Computed values

Compound & Symmetry & Method & Result \\
\hline
(102) ErCuAs2 surface & P4/nmm & r2SCAN & adsorption energy of whole H2 in r2SCAN -0.19 eV \\
BaPtAl6 & P4/mmm & r2SCAN & calculated band gap 0.00 eV \\